Calculated properties

A sheet of TaS2 (two layers, turned 180°, S over a hollow) was studied in rev-vdW-DF2, where its density of states within about 0.2 eV of the Fermi level equals 0.753 states/eV per atom and its binding energy of the two layers equals 0.421 J/m².